First-principles data

a bilayer of PtSSe (S-Pt-Se from the bottom) on PtSe2 in AbC AcB stacking, sites lettered from the bottom, anions in capitals, strained to a common lattice / HSE06 on r2SCAN+rVV10 geometries (remark: not checked against measurements) / valence band edge E<sub>v</sub> relative to the upper vacuum level (at fractional position 0.24 along the line from Γ to K): -5.185 eV / proportion of the valence-band-edge state localised in layer 1 from the bottom: 67 % / proportion of the valence-band-edge state localised in layer 2 from the bottom: 33 % / conduction band edge at a fraction 0.50 of the Γ→M path, referenced to the vacuum level above the slab: -3.999 eV / proportion of the conduction-band-edge state localised in layer 1 from the bottom: 20 % / proportion of the conduction-band-edge state localised in layer 2 from the bottom: 80 %
antiparallel bilayer of GaSe-type AlSe on GaSe in AbbA CbbC stacking, atomic planes listed from the bottom, A/B/C for anions, layers strained to share one in-plane unit cell / HSE06 on r2SCAN+rVV10 geometries (remark: not checked against measurements) / valence band edge E<sub>v</sub> relative to the upper vacuum level (at fractional position 0.18 along the line from Γ to K): -6.018 eV / proportion of the valence-band-edge state localised in layer 1 from the bottom: 61 % / proportion of the valence-band-edge state localised in layer 2 from the bottom: 39 % / CB edge position (M point) vs. top vacuum level: -3.733 eV / proportion of the conduction-band-edge state localised in layer 1 from the bottom: 12 % / proportion of the conduction-band-edge state localised in layer 2 from the bottom: 88 %
monolayer of SnS-type SnSiSe<sub>2</sub> whose upper sublayer holds Si and Se and whose lower sublayer holds Sn and Se, optimized from a polar starting geometry / PBEsol with spin-orbit coupling (remark: not checked against measurements; another form is lower than the polar one) / valence band edge with respect to the vacuum above, at 0.80 of the distance from Γ to X: -4.634 eV / conduction band minimum at 0.85 of the way along Γ–Y relative to the top vacuum level: -4.162 eV
bilayer of SnSSe (S-Sn-Se from the bottom) in AbC AcB stacking, site letters run upward through the stack, cations lowercase and anions uppercase / r2SCAN+rVV10 (remark: not checked against measurements) / E<sub>VBM</sub>(Γ) − E<sub>vac</sub> (top side): -6.125 eV / proportion of the valence-band-edge state localised in layer 1 from the bottom: 100 % / proportion of the valence-band-edge state localised in layer 2 from the bottom: 0.00 % / CB edge position (M point) vs. top vacuum level: -5.122 eV / proportion of the conduction-band-edge state localised in layer 1 from the bottom: 11 % / proportion of the conduction-band-edge state localised in layer 2 from the bottom: 89 %
PtSe<sub>2</sub> monolayer on a polar CuBiP<sub>2</sub>Se<sub>6</sub> monolayer, √3×√3 on 1×1, 30° twist, polar layer lattice-matched by strain, its polarization P directed toward PtSe<sub>2</sub>, contact at its Cu-side surface / HSE06 on r2SCAN+rVV10 geometries (remark: not checked against measurements) / valence band maximum relative to the vacuum above (at 0.47 of the way from Γ to M in the supercell's folded zone): -5.914 eV / proportion of the valence-band-edge state localised in layer 1 from the bottom: 70 % / proportion of the valence-band-edge state localised in layer 2 from the bottom: 30 % / conduction band minimum relative to the vacuum above (at 0.71 of the way from Γ to K in the supercell's folded zone): -4.185 eV / proportion of the conduction-band-edge state localised in layer 1 from the bottom: 7 % / proportion of the conduction-band-edge state localised in layer 2 from the bottom: 93 %
a CuInP2S6-type monolayer of CuAlP2Se6, relaxed from a polar start, dipole pointing up / r2SCAN+rVV10 (remark: not checked against measurements; another form is lower than the polar one) / absolute K-point VBM position (referenced to the vacuum above): -5.537 eV / Γ-point CB edge position vs. top vacuum level: -3.760 eV
bilayer of GaSe-type Ga2SSe (Se-Ga-Ga-S from the bottom) on SnS2 in AbC AbbA stacking, atomic planes listed from the bottom, A/B/C for anions, layers strained to share one in-plane unit cell / rev-vdW-DF2 with spin-orbit coupling (remark: not checked against measurements) / valence band edge E<sub>v</sub> relative to the upper vacuum level (at fractional position 0.25 along the line from Γ to K): -6.219 eV / proportion of the valence-band-edge state localised in layer 1 from the bottom: 9 % / proportion of the valence-band-edge state localised in layer 2 from the bottom: 91 % / CB edge position (M point) vs. top vacuum level: -5.604 eV / proportion of the conduction-band-edge state localised in layer 1 from the bottom: 96 % / proportion of the conduction-band-edge state localised in layer 2 from the bottom: 4 %
HfSSe on GaSe with the Se plane at the interface (Se-Hf-S upward), AbbA BaC stacking, atomic planes listed from the bottom, A/B/C for anions, layers strained to share one in-plane unit cell / HSE06 on r2SCAN+rVV10 geometries (remark: not checked against measurements) / valence band edge E<sub>v</sub> relative to the upper vacuum level (at fractional position 0.17 along the line from Γ to K): -6.173 eV / proportion of the valence-band-edge state localised in layer 1 from the bottom: 86 % / proportion of the valence-band-edge state localised in layer 2 from the bottom: 14 % / CB edge position (M point) vs. top vacuum level: -4.755 eV / proportion of the conduction-band-edge state localised in layer 1 from the bottom: 0.00 % / proportion of the conduction-band-edge state localised in layer 2 from the bottom: 100 %
bilayer of GaSe-type GaInTe2 (Te-Ga-In-Te from the bottom) on GaSe-type GaInTe2 (Te-In-Ga-Te from the bottom) in AbbA CbbC stacking, site letters run upward through the stack, cations lowercase and anions uppercase / LDA (remark: not checked against measurements) / energy of the valence band top measured from the vacuum level above: -5.063 eV / vacuum-aligned CBM (top-side vacuum reference): -4.384 eV
a parallel bilayer of GaS in AbbA BccB stacking, under a vertical pressure of 2 GPa, sites lettered from the bottom, anions in capitals / LDA (remark: not checked against measurements) / energy of the valence band top measured from the vacuum level above: -5.928 eV / vacuum-aligned CBM (top-side vacuum reference): -4.152 eV
5-layer stack of InSe in AbbA BccB CaaC BccB AbbA stacking, site letters run upward through the stack, cations lowercase and anions uppercase / r2SCAN+rVV10 (remark: not checked against measurements) / valence band edge E<sub>v</sub> relative to the upper vacuum level (at fractional position 0.11 along the line from Γ to K): -5.676 eV / proportion of the valence-band-edge state localised in layer 1 from the bottom: 10 % / proportion of the valence-band-edge state localised in layer 2 from the bottom: 25 % / proportion of the valence-band-edge state localised in layer 3 from the bottom: 32 % / proportion of the valence-band-edge state localised in layer 4 from the bottom: 25 % / proportion of the valence-band-edge state localised in layer 5 from the bottom: 10 %
a bilayer of GaSe-type GaInS2 (S-Ga-In-S from the bottom) on ZrS2 in AbC BccB stacking, sites lettered from the bottom, anions in capitals, strained to a common lattice / LDA (remark: not checked against measurements) / energy of the valence band top measured from the vacuum level above: -6.669 eV / vacuum-aligned CBM (top-side vacuum reference): -5.887 eV
a bilayer of ZrSSe (S-Zr-Se from the bottom) on ZrSSe (Se-Zr-S from the bottom) in AcB CbA stacking, sites lettered from the bottom, anions in capitals / HSE06 on r2SCAN+rVV10 geometries (remark: not checked against measurements) / E<sub>VBM</sub>(Γ) − E<sub>vac</sub> (top side): -6.464 eV / proportion of the valence-band-edge state localised in layer 1 from the bottom: 50 % / proportion of the valence-band-edge state localised in layer 2 from the bottom: 50 % / CB edge position (M point) vs. top vacuum level: -5.180 eV / proportion of the conduction-band-edge state localised in layer 1 from the bottom: 50 % / proportion of the conduction-band-edge state localised in layer 2 from the bottom: 50 %
a bilayer of GaSe-type Ga2SeTe (Se-Ga-Ga-Te from the bottom) on ZrSe2 in AbC AccA stacking, sites lettered from the bottom, anions in capitals, strained to a common lattice / optB86b-vdW (remark: not checked against measurements; rough, as the gap is nearly or fully closed) / energy of the valence band top measured from the vacuum level above: -4.902 eV / vacuum-aligned CBM (top-side vacuum reference): -4.848 eV
a parallel bilayer of MgCl2 on PtSe2 in AbC AbC stacking, sites lettered from the bottom, anions in capitals, strained to a common lattice / LDA (remark: not checked against measurements) / energy of the valence band top measured from the vacuum level above: -5.564 eV / vacuum-aligned CBM (top-side vacuum reference): -4.221 eV
AbA BcB-stacked H-MoSTe on MoSe<sub>2</sub>, with H-MoSTe ordered Te-Mo-S from the bottom, atomic planes listed from the bottom, A/B/C for anions, layers strained to share one in-plane unit cell / LDA (remark: not checked against measurements) / energy of the valence band top measured from the vacuum level above: -6.188 eV / vacuum-aligned CBM (top-side vacuum reference): -5.373 eV
AlInSe<sub>3</sub> monolayer, α-In<sub>2</sub>Se<sub>3</sub> structure, selenium-aluminum-selenium-indium-selenium from the bottom, polar start, lower cation fourfold and upper cation sixfold coordinated, relaxed / r2SCAN+rVV10 (remark: not checked against measurements; another form is lower than the polar one) / E<sub>v</sub> relative to the top-surface vacuum level (maximum at k = 0.12 × ΓM from Γ): -6.530 eV / Γ-point CB edge position vs. top vacuum level: -5.008 eV
bilayer GaSe (parallel, AbbA BccB stacking), P = 8 GPa along the layer normal, ABC notation starting at the bottom, uppercase for anion sites / LDA (remark: not checked against measurements) / energy of the valence band top measured from the vacuum level above: -5.237 eV / vacuum-aligned CBM (top-side vacuum reference): -4.055 eV
bilayer with ZrSe<sub>2</sub> below and SnSSe above, AbC BaC stacking, SnSSe layered S-Sn-Se from the bottom, atomic planes listed from the bottom, A/B/C for anions, layers strained to share one in-plane unit cell / rev-vdW-DF2 with spin-orbit coupling (remark: not checked against measurements; rough, as the gap is nearly or fully closed) / E<sub>VBM</sub>(Γ) − E<sub>vac</sub> (top side): -5.406 eV / proportion of the valence-band-edge state localised in layer 1 from the bottom: 100 % / proportion of the valence-band-edge state localised in layer 2 from the bottom: 0.00 % / CB edge position (M point) vs. top vacuum level: -5.361 eV / proportion of the conduction-band-edge state localised in layer 1 from the bottom: 33 % / proportion of the conduction-band-edge state localised in layer 2 from the bottom: 67 %
antiparallel (AP) GaSe-type AlSe bilayer, stacked AbbA BaaB from bottom to top, site letters run upward through the stack, cations lowercase and anions uppercase / LDA (remark: not checked against measurements) / energy of the valence band top measured from the vacuum level above: -5.773 eV / vacuum-aligned CBM (top-side vacuum reference): -4.268 eV